First-principles data

Formula	Space group	System	Method	Result
HgCdSSe	P3m1	(11-20) slab, 4.2 Å film	HSEsol	conduction band minimum below the vacuum level 3.66 eV
CuAgY	I4mm	Sr incorporated on the Y sublattice, 1 in 9	DFT-r2SCAN	near-Fermi-level density of states (DOS, window half-width ≈ 0.4 eV) 0.391 states/eV per atom